DFT results

Ga4PAs3 in Pmm2
functional: GFN1-xTB (tight binding)
shear modulus (Hill average): 29.53 GPa
Young's modulus (Hill average): 76.10 GPa
Poisson's ratio (Hill average): 0.288
Vickers hardness (empirical estimate): 4.459 GPa
longitudinal speed of sound in a polycrystal: 4.601 km/s
transverse speed of sound in a polycrystal: 2.508 km/s